Simulation summary

- CuPt2Th (Pnma): DFT (r2SCAN) calculated band gap Eg 0.00 eV
- LiSrAgTe2 (P2/m): DD-r²SCANH with spin-orbit coupling calculated band gap Eg 2.67 eV
- Rb2Ti5O8N2 (Cm): hybrid DFT (HSE06) calculated band gap Eg 3.32 eV
- hexagonal Laves phase Co3GeMn2: DFT (r2SCAN) calculated band gap Eg 0.00 eV
- AlCr3Mg2O8 (R-3m): hybrid DFT (HSE06) calculated band gap Eg 4.95 eV
- BaBr4Fe (P-421c): DFT (r2SCAN) calculated band gap Eg 0.93 eV
- RbTiTe2 (R3m): DFT (r2SCAN) calculated band gap Eg 0.46 eV
- Cl3Na (Pa-3): DFT (r2SCAN) calculated band gap Eg 3.02 eV
- Fe3Li5O8 (C2/m): r²SCAN+U calculated band gap Eg 0.09 eV
- ClPd2Se3 (P-1): r²SCAN+rVV10 calculated band gap Eg 0.73 eV
- Li2Ni3O6 (C2/m): r²SCANh calculated band gap Eg 0.48 eV
- BH4Li (F-43m): r²SCAN+D4 calculated band gap Eg 6.77 eV